Simulation summary

## CHf4N3 (Cmmm, No. 65), +3% uniaxial strain along [100]
PET-MAD-S 1.6 (machine-learned potential) results
E_strain: 10.41 meV per atom
axial stress under uniaxial loading (tensile positive): 9.460 GPa

## AuNiPdSn (P3m1), +1.2% biaxial strain in the (11-20) plane
PET-MAD-S 1.6 (machine-learned potential) results
E_strain: 2.079 meV per atom
average in-plane normal stress (+ tensile, − compressive): 1.446 GPa

## Bi2GaIn (P4/mmm, No. 123), +1.5% biaxial strain in the (001) plane
PET-OMat-S (machine-learned potential) results
remark: doubtful: it relaxed to a cell whose proportions differ from the given one's by over 8%
E_strain: 1.916 meV per atom
average in-plane normal stress (+ tensile, − compressive): 0.732 GPa

## Ge5N8Si (I-4, No. 82), +1.5% biaxial strain in the (001) plane
DFT-PBE results
remark: doubtful
E_strain: 4.284 meV per atom

## Ga2In2P3Sb (Amm2, No. 38), +1.5% shear strain between [001] and [010]
DFT (LDA) results
E_strain: 0.761 meV per atom
shearing stress (τ): 0.673 GPa

## IPPt, freestanding sheet, +4% biaxial strain in its plane
DFT-r2SCAN results
E_strain: 31.40 meV per atom
avg. in-plane σ2D (tension > 0): 3.004 N/m

## GeN4Si2 (Cc, No. 9), -0.8% uniaxial strain along [010]
GFN1-xTB (tight binding) results
E_strain: 0.510 meV per atom
axial stress under uniaxial loading (tensile positive): -1.879 GPa

## Hf2TiN3 (Immm), -3% biaxial strain in the (010) plane
PET-MAD-S 1.6 (machine-learned potential) results
E_strain: 39.44 meV per atom
average in-plane normal stress (+ tensile, − compressive): -20.95 GPa

## CdS5Zn4 (R3m, No. 160), +2.4% biaxial strain in the (10-10) plane, other dimensions held
Stillinger-Weber (force field) results
E_strain: 12.18 meV per atom
average in-plane normal stress (+ tensile, − compressive): 3.702 GPa

## Pt2GeSi (Pmc21), +2.25% shear strain between [100] and [001]
MACE-MPA-0 (machine-learned potential) results
E_strain: 1.162 meV per atom
shearing stress (τ): 1.032 GPa

## HfSe2SnTe2, freestanding sheet, -1.5% biaxial strain in its plane
DFT-PBE results
remark: doubtful
E_strain: 4.448 meV per atom

## WZrS4 (P-6m2), +3% biaxial strain in the (0001) plane
PBE+D3(BJ) results
E_strain: 25.03 meV per atom
average in-plane normal stress (+ tensile, − compressive): 6.543 GPa